First-principles data

Task: estimate the transition-state theory on r2SCAN+rVV10 result for tetrakis(dimethylamido)hafnium adsorbed on a full inhibitor layer of butanethiol (bound by BuSH → C4H9S* + H*; 0.7 per nm²) on SiO2 (amorphous, dried, strained exposed Si, 1.4 free OH/nm²) (A = 1.45 nm² per cell) (remark: not checked against measurements; one patch of a glass that a learned potential made; the slab has a lower form; with estimated vibrations).
Answer: Arrhenius activation energy of molecular desorption at 250 °C 2.01 eV, log10 of the prefactor of molecular desorption in s⁻¹ at 250 °C 24.4, log10 of the rate constant for non-dissociative desorption in s⁻¹ at 150 °C 0.5, log10 of the rate constant for non-dissociative desorption in s⁻¹ at 250 °C 5.1 and log10 of the rate constant for non-dissociative desorption in s⁻¹ at 350 °C 8.2